First-principles data

formula; space group; functional; result
Cu4WO5; I4; r²SCAN+U+rVV10; "ρ_calc 6.67 g/cc; decomposition energy (negative if stable) 65 meV atom⁻¹"
SrPdSe; Cmcm; r2SCAN meta-GGA; "ρ_calc 6.16 g/cc; cohesive energy 4.14 eV atom⁻¹"